DFT results

compound  symmetry  system  method  remark  result
Ga2Al3N5  No. 160  neutral nitrogen vacancy (V_{N}) (site 5 of 5), pure-element reservoirs, 40-atom supercell  r2SCAN  -  defect formation energy 5.79 eV
Ti2NiAl3  No. 194  (10-10) surface plane, thickness t = 8.8 Å  HSE06  -  net magnetic moment μ 0.47 μB/atom
HMnOCl  No. 36  neutral manganese vacancy (V_{Mn}), 32-site supercell  r2SCAN  -  net spin magnetisation per cell 5 μB; maximum site-projected spin moment 4.402 μB
CaLa4Ag5  No. 123  neutral calcium-on-lanthanum antisite defect (Ca_{La}) (site 1 of 2), pure-element reservoirs, 40-atom supercell  PBEsol  -  defect formation energy -0.13 eV
LaZrCu  Cmcm  -  PBEsol  without LO-TO splitting  highest optical phonon frequency at Γ 195 cm⁻¹
cesium uranate (Cs2UO4)  No. 65  neutral oxygen vacancy (V_{O}) (4-fold site), 28-site supercell  HSE06  -  calculated widest band gap in the vicinity of the Fermi level 1.345 eV; calculated ε(lowest unoccupied) − ε(highest occupied) 0.165 eV; net spin magnetisation per cell 2 μB; maximum site-projected spin moment 0.529 μB
Ta4PtNi  No. 124  (101) surface plane, thickness t = 5.9 Å  r²SCAN+rVV10  -  vacuum work function 4.42 eV
Cd2ZnSe3  No. 36  (110) surface plane, thickness t = 8.2 Å  GAM  -  electron affinity (EA) 4.01 eV
TaRhCu4  No. 216  rhodium-site platinum (Pt_{Rh}), site fraction 1/4  HSE06  -  density of states within about 0.4 eV of the Fermi energy 0.287 states/eV per atom
CuC4N2H4Cl2  No. 12  isolated sheet, 1-layer-thick film  PBEsol+SOC  -  maximum site-projected spin moment 0.514 μB; magnitude of the largest atomic orbital magnetic moment 0.022 μB
delafossite CuAlO2  R-3m  Rh substituting for Al, 1 in 7  r²SCAN+D3(BJ)-ATM  -  substitution energy 6.04 eV
NaZnSO4F  No. 15  neutral sulfur vacancy (V_{S}), 32-site supercell  PBEsol  -  net spin magnetisation per cell 6 μB; maximum site-projected spin moment 1.399 μB
MnFe5CoNi5  No. 99  -  PBEsol+DMFT  -  largest lasting magnetic moment of any d shell in the paramagnetic regime 2.056 μB; instantaneous d-shell moment (maximum over sites) 2.491 μB
chromium tetraboride (CrB4)  No. 71  -  r2SCAN  -  density of states within about 0.4 eV of the Fermi energy 0.127 states/eV per atom; Voigt–Reuss–Hill shear modulus 273.4 GPa; Hill-averaged Young's modulus 622.7 GPa; Hill-averaged Poisson ratio 0.139; polycrystalline longitudinal sound velocity 12.32 km/s; polycrystalline transverse sound velocity 7.977 km/s
SrCa2Pt9  No. 166  strontium-site tantalum (Ta_{Sr}), site fraction 1/4  r2SCAN  -  substitution energy 2.47 eV
Ga2BiSbO8  No. 65  neutral gallium vacancy (V_{Ga}), 48-site supercell  HSE06  -  calculated ε(lowest unoccupied) − ε(highest occupied) 0.991 eV; net spin magnetisation per cell 3 μB; maximum site-projected spin moment 0.824 μB
MoSi2O6  C2/c  neutral Si-on-Mo antisite, 36-atom cell, from the pure elements  LDA  doubtful: it includes the strain energy of another functional's geometry  defect formation energy -1.65 eV
KTlCl2  R3m  (11-20) surface, 10.8 Å film  mBEEF  doubtful: it includes the strain energy of another functional's geometry  γ_surf 0.21 J/m²
VMn5Ga4  No. 123  -  LDA  -  net magnetic moment μ 0.79 μB/atom
Ti2VCN2  No. 107  carbon-site phosphorus (P_{C}), site fraction 1/5  MACE-MPA-0 (machine-learned potential)  -  substitution energy 1.23 eV
Cs2MgSnTe4  No. 121  (100) surface plane, thickness t = 9.0 Å  HSE06  -  electron affinity (EA) 3.47 eV
CaH2PbO2Br2  No. 8  (010) surface plane, thickness t = 7.8 Å  LDA  doubtful: it includes the strain energy of another functional's geometry  γ_surf 0.47 J/m²
NbSi4C5  R3m  neutral C vacancy (site 4 of 5), 40-atom cell  HSE06  doubtful: the average over energy may be far from the value at the Fermi level itself, and can even change the other way  density of states within about 0.4 eV of the Fermi energy 0.157 states/eV per atom
In2GaTe2Se  No. 5  selenium-site iodine (I_{Se}), site fraction 1/5  PBEsol  -  substitution energy 0.16 eV